Calculated properties

formula; space group; system; theory; remark; computed bandgap energy [eV]; observed
FeNbGe2; P4/nmm; (100)-oriented surface, 3.6 Å thick film; HSE06 hybrid DFT; -; 0.00; -
TiNiSi-type YPdAl; -; -; HSE03; -; 0.00; -
gallium(II) oxide; Immm; (010)-oriented surface, 4.0 Å thick film; HSE06 hybrid DFT; -; 3.71; -
ytterbium oxide bromide; P4/nmm; -; rVV10; -; 0.00; -
Sr2B4SnPbS12; P-1; -; HSE06 hybrid DFT; -; 1.20; -
Pd2NiAu; P4/mmm; -; HSE06 hybrid DFT; -; 0.00; -
YGe; Pnma; (100) surface, 3.9 Å film; HSEsol; -; 0.00; bulk YGe (Cmcm): band gap 0 eV (metallic, no gap)
YScSn; P4/nmm; (001) surface, 8.1 Å film; GGA-PBEsol; -; 0.00; -
Ag3CuAl2; -; (110) surface slab, about 9 Å thick, orientation given in the ordered crystal's axes, with platinum in place of the outermost silver; GGA-PBEsol; -; 0.00; -
Hg3ZnS4; Cm; (010) surface, 4.0 Å film; HISS+SOC; -; 2.76; -
CaHgO2; R-3m; (11-20)-oriented surface, 3.6 Å thick film; HSE12; -; 4.99; -
Au2Ag7; P-62m; (10-10)-oriented surface, 20.6 Å thick film; HSE12s; -; 0.00; -
Sr2ScO3Cl; P4/nmm; (100)-oriented surface, 10.2 Å thick film; HSEsol; -; 3.96; -
Pd3AuIn; Cmcm; (100)-oriented surface, 9.2 Å thick film; GGA-PBEsol; -; 0.00; -
ordered Ta0.5Nb1.5S5; P1; -; mBJ; -; 0.70; -
MoRh2Co; I4/mmm; (100)-oriented surface, 5.6 Å thick film; HSE06 hybrid DFT; -; 0.00; -
AcLaTl2TeSe3; Pm; -; GGA-PBEsol; -; 1.42; -
In3GaAl4Sb7As; Pm; -; vdW-DF2; -; 0.00; -
TiMnS4; P2/m; atomically thin sheet, thickness 1 layer; r2SCAN meta-GGA; doubtful: the gap is so narrow that the bands may be crossed or inverted; 0.14; -
Ni5S8; C2/m; -; HSE12s; -; 0.00; -
MgCu2In; Fm-3m; (110)-oriented surface, 6.6 Å thick film; HSE06 hybrid DFT; -; 0.00; -
SnGeO3; P21/c; sheet, 2 layers; HSE06 hybrid DFT; -; 3.12; -
MAX-phase V2GaC; -; (10-10)-oriented surface, 12.6 Å thick film; HSE06 hybrid DFT; -; 0.00; -
Hf7TiMo6; Pm; -; HISS; -; 0.00; -
indium trichloride; C2/m; -; DD-r2SCANH; -; 6.65; -
ordered Sr0.8Ca0.2O; I4/m; (001)-oriented surface, 7.6 Å thick film; SCAN+rVV10; -; 2.84; -
Ga3B2P3Sb2; R3m; (11-20) surface, 7.5 Å film; vdW-DF2; -; 0.75; -
BaCoSi; P4/nmm; (100)-oriented surface, 7.8 Å thick film; r2SCAN meta-GGA; -; 0.00; -
discandium trisulfide; C2/c; (010)-oriented surface, 16.3 Å thick film; HSE06 hybrid DFT; -; 2.23; bulk Sc2S3 (Fddd): band gap 2.8 eV
FeCo5; P-62m; (10-10)-oriented surface, 3.7 Å thick film; HSE06 hybrid DFT; -; 0.00; -
NiAg2Zn5; I4/mmm; (100)-oriented surface, 6.0 Å thick film; HSE06 hybrid DFT; -; 0.00; -
CsHg2GaSe4; I222; (001)-oriented surface, 9.1 Å thick film; HSE06 hybrid DFT; -; 2.73; -